Calculations on monoclinic KPd2P2 in C2/m, No. 12 with r²SCAN yield an average net Bader charge per K atom of 0.82 e, an average net Bader charge per Pd atom of -0.12 e and an average net Bader charge per P atom of -0.29 e.
With r2SCAN+rVV10, we obtain for monoclinic tantalum ditelluride in C2/m, No. 12 a Ta-5d N(EF) per eV per Ta atom of 0.60, a Te-5s N(EF) per eV per Te atom of 0.009 and a Te-5p N(EF) per eV per Te atom of 0.19.
With r2SCAN+rVV10, we obtain for monoclinic La5U2S12 in C2/m, No. 12 a N(EF) with SOC of 0.11 per eV per atom.
With r²SCAN, we obtain for tetragonal Y5AuZn2 in I4/mcm, No. 140 a mean Bader atomic volume of yttrium of 20.0 Å^3, a mean Bader atomic volume of gold of 43.9 Å^3 and a mean Bader atomic volume of zinc of 30.4 Å^3.
Calculations on monoclinic Y2ScZrSb4 in P2/m, No. 10 with r2SCAN+rVV10 yield an Y-4d N(EF) per eV per Y atom of 0.30, a Sc-3d N(EF) per eV per Sc atom of 0.35, a Zr-4d N(EF) per eV per Zr atom of 0.86, a Sb-5s N(EF) per eV per Sb atom of 0.004 and a Sb-5p N(EF) per eV per Sb atom of 0.096.
With r²SCAN, we obtain for monoclinic K3AmO4 in P2/c, No. 13 a mean Bader atomic volume of potassium of 19.8 Å^3, a mean Bader atomic volume of americium of 15.3 Å^3 and a mean Bader atomic volume of oxygen of 16.5 Å^3.
With r²SCAN, we obtain for monoclinic Na2USnS4 in P2/m, No. 10 an E_hull of 40 meV/atom, an E_coh of 4.21 eV atom⁻¹, a mass density of 4.62 g/cm³ and a SOC-corrected formation energy of -1.368 eV atom⁻¹.
With r²SCAN, we obtain for orthorhombic Pd4Te in Fdd2, No. 43 an unscreened intraband plasma energy of 3.45 eV, a smallest principal value of unscreened ħω_p of 2.98 eV, a localised surface plasmon Q factor (−ε1/ε2) for 633 nm light of 0.15, a solar absorptance at zero transmittance of 39 %, a visible light transmittance of a 10 nm film of 24 % and a width of the hyperbolic region of 0.00 eV.
With r²SCAN, we obtain for rhombohedral Zr2Ir3In2 in R-3m, No. 166 an intraband plasma frequency of 3.69 eV, a r.m.s. Fermi speed of 6.02 ×10⁵ m/s, a product of resistivity and mean free path of 22.5 ×10⁻¹⁶ Ω m², a lowest free-carrier plasma energy of 3.46 eV, a Drude plasma energy (maximum over directions) of 4.12 eV and a ρλ along the most favorable axis of 18.4 ×10⁻¹⁶ Ω m².
Calculations on monoclinic Ba8Se3S4 in C2/m, No. 12 with r2SCAN+rVV10 yield a ΔHf of -2.23 eV atom⁻¹.
Calculations on delafossite LuAgO2 in R-3m with r²SCAN yield an energy separation ΔE to the next valence band of 0.59 eV.
Calculations on orthorhombic CoCrSe2 in Pmm2, No. 25 with HSE06 yield a calculated band gap of 0.00 eV.